formula & system & theory & remark & most stable defect charge state with the Fermi energy at the amorphous InGa₃Zn₂O₈ valence-band edge [e] & most stable charge state when E_F lies at the CBM of a-InGa₃Zn₂O₈ [e] \\
\hline
W_Ga point defect close to the interface of amorphous Al₂O₃ on amorphous InGa₃Zn₂O₈ & 6.4 Å into the amorphous InGa3Zn2O8 from interface 1 & HISS & one site in one model; shallow levels aren't counted; includes a wider rearrangement of the stack & 3 & 2 \\
interstitial O near the interface of amorphous HfO2 on amorphous InGa3Zn2O8 & 0.1 Å into the amorphous HfO2 from interface 2, bonded to 1 Hf + 2 O at charge +2, bonded to 2 Hf + 1 In at charge -2 & HSE06 & one site in one model; shallow levels aren't counted & 2 & -2 \\